First-principles data

Task: estimate the r2SCAN+SOC result for Ta-site Sc (ScTa) in anti-CdI2-type tantalum hemicarbide (substituted fraction x = 1/18).
Answer: density of states within about 0.4 eV of the Fermi level 0.290 states/eV per atom

Q: What does TPSS give for arsenopyrite-type iridium pernitride(010) surface (9.8 Å thick film) (remark: doubtful: it includes the strain energy of another functional's geometry)?
A: The surface energy is 2.37 J/m2.

Q: What does r2SCAN+SOC give for a neutral Ca vacancy (VCa) (8-fold site) in Ca4Ag3Ge [R-3m] (32-atom simulation cell)?
A: The density of states within about 0.4 eV of the Fermi level is 0.413 states/eV per atom.

Task: estimate the r2SCAN result for MnAg3Pt5 [Imm2].
Answer: density of states within about 0.4 eV of the Fermi level 0.684 states/eV per atom, spin polarisation near the Fermi level -1.40 % and largest spin moment on one atom 4.098 μB

Task: estimate the r2SCAN result for a neutral Co vacancy (VCo) in Sr2CoOsO6 [I4/m] (40-atom simulation cell) (remark: doubtful).
Answer: spin polarisation near the Fermi level 27.15 % and net spin moment of the cell 15.96 μB

Q: What does PBEsol give for Bi-site Mg (MgBi) in Au6GeBi2 [P-3] (substituted fraction x = 1/6)?
A: The lattice constant a is 5.793 Å, the lattice constant c is 6.205 Å, the mean distance from the doped site to its 18 nearest neighbours is 3.452 Å and the change in volume per atom is -0.709 %.

Task: estimate the PBEsol result for Mg3Zn2(100) surface [Immm] (8.8 Å thick film).
Answer: surface energy 0.93 J/m2

Q: What does HSE06 give for Cd3Hg2Se2S3 [Imm2]?
A: The volume is 27.1 Å³/atom.

Task: estimate the AK13 result for Pb3SnS4 [Pmn21].
Answer: calculated widest gap near the Fermi level 1.853 eV and calculated gap between filled and empty levels 1.853 eV

Q: What does vdW-DF-cx give for YIr3(100) surface [C2/m] (12.9 Å thick film) (remark: doubtful: it includes the strain energy of another functional's geometry)?
A: The surface energy is 2.72 J/m2.

Q: What does PBEsol give for Mo6Cr7 [R-3m]?
A: The lattice constant a is 4.778 Å, the lattice constant c is 26.12 Å, the density is 9.066 g/cm³, the mean distance to the nearest neighbour is 2.485 Å and the shortest distance between two atoms is 2.372 Å.

Task: estimate the PBEsol result for the (100) surface of CoCuAl [P21/m] (15.4 Å film).
Answer: density of states within about 0.2 eV of the Fermi level 0.854 states/eV per atom, spin polarisation near the Fermi level -51.43 % and largest spin moment on one atom 1.367 μB